Calculations on a substrate-free ZrO$_2$ film 5 cation layers thick, cut parallel to the (101) plane of the tetragonal P42/nmc crystal (orientation given for a 3.6 × 3.6 × 5.2 Å bulk cell, each surface carrying 4 adsorbed HF per 45 Å²) with r2SCAN+rVV10 (remark: not checked against measurements) yield a mean bond length in cation plane 1 from each surface, averaged over both sides of 2.100 angstrom, a mean bond length in cation plane 2 from each surface, averaged over both sides of 2.153 angstrom and a mean bond length in cation plane 3 from each surface, averaged over both sides of 2.152 angstrom. With r2SCAN+rVV10, we obtain for a free-standing (001) film of 6 cation layers cut from polar orthorhombic (Pca21) HfO2 (polar axis c, with 1 × (O replaced by 2 F) on each face per 26 Å² cell, faces named by its polarization as cut) (remark: not checked against measurements; the film left that phase as it relaxed, and what it became depends on the search) a bond length averaged over cation layer 1 counting inward from the face toward which the polarization points of 2.072 angstrom, a bond length averaged over cation layer 2 counting inward from the face toward which the polarization points of 2.126 angstrom, a bond length averaged over cation layer 3 counting inward from the face toward which the polarization points of 2.124 angstrom, a bond length averaged over cation layer 4 counting inward from the face toward which the polarization points of 2.123 angstrom, a bond length averaged over cation layer 5 counting inward from the face toward which the polarization points of 2.122 angstrom and a bond length averaged over cation layer 6 counting inward from the face toward which the polarization points of 2.081 angstrom.